DFT results

G0W0 from r2SCAN (with r2SCAN's spin-orbit coupling added) gives CdCN2 (R-3m) a theoretical smallest direct gap from G0W0 with spin-orbit coupling of 4.21 eV and a theoretical difference between the direct and fundamental band gaps (G0W0+SOC) of 0.00 eV. r2SCAN meta-GGA gives trigonal Cu₂SeS (P3m1) a heat of formation of -0.21 eV per atom. r2SCAN meta-GGA predicts that CsAu2GaAl (P4/nmm) has a cell volume per atom of 30.1 Å³ per atom. r2SCAN meta-GGA predicts that monoclinic Ca₂TlAsTe₄ (Cm) has an ion-clamped dielectric constant of 15.51. r2SCAN with the coupling to phonons predicts that NaAuSn (Pnma) has a γ (r2SCAN) of 2.25 mJ/(mol K²). G0W0 with the Wannier-Mott model (from r2SCAN) predicts that tetragonal AlInHgS₄ (I-4) has a G0W0-BSE energy of the first direct exciton of 2.89 eV. r2SCAN meta-GGA gives cubic InPtMgLi (F-43m) a phonon-limited resistivity at 300 K along the most conductive direction (r2SCAN) of 6.04 μΩ·cm, a resistivity anisotropy ρ_max/ρ_min (r2SCAN) of 1, a r2SCAN electron-phonon resistivity at 77 K in the Ziman approximation of 1.07 μΩ·cm, a r2SCAN relative temperature coefficient of the electron-phonon resistivity, d(ln ρ)/dT, at 300 K of 0.364 % per K, a Drude mean free time of electrons at 300 K from the r2SCAN functional of 14.2 fs and a ħω_p (r²SCAN) of 7.55 eV. r2SCAN meta-GGA predicts that orthorhombic RhLaGe₂ (Cmcm) has a calculated density of 7.77 g/cm³, a decomposition energy (negative if stable) of -13 meV/atom, an E_coh of 5.21 eV per atom and a density of states at the Fermi energy of 0.44 per eV per atom. r2SCAN meta-GGA gives rhombohedral Pd₂MgLi₃Si₂ (R3m) a smallest principal value of ħω_p of 6.89 eV, an integrated solar absorptance A_sol of an optically flat surface of 24 %, a plasmonic figure of merit −ε′/ε″ at 633 nm of 4.26, an optical reflectance for 633 nm light of 87 % and a visible light transmittance of a film 10 nm thick of 78 %. HSE06 hybrid DFT gives cubic Na₃SbTe₃ (P2₁3) a theoretical lowest direct bandgap of 2.12 eV and a theoretical SOC-corrected band gap of 1.88 eV. In experiments on LaAlO3 (R-3c), the density is 6.51 g/cm³ (rhombohedral perovskite). r2SCAN meta-GGA gives rhombohedral LaAlO3 (R-3c) a calculated density of 6.51 g/cm³, a decomposition energy (negative if stable) of -70 meV/atom and an E_coh of 6.83 eV per atom. r2SCAN+rVV10 gives trigonal SbSeBr (P3m1) a heat of formation of -0.45 eV per atom. r2SCAN+rVV10 gives triclinic SbCl₂F (P-1) a static dielectric constant ε_0 of 8.4. r2SCAN+rVV10 predicts that orthorhombic BeLi₂Se₂ (Ibam) has a magnetization M of 0.00 μB per atom. In the lab, PbSnS2 (teallite, GeS type, Pnma) shows a density of 6.501 g/cm³ (298 K, X-ray diffraction). vdW-DF-cx gives PbSnS2 (Pmc21) a calculated density of 6.59 g/cm³ and a decomposition energy (negative if stable) of 9 meV/atom. r2SCAN meta-GGA gives cubic Mn₂GdH₆ (F-43m) a cell volume per atom of 8.3 Å³ per atom.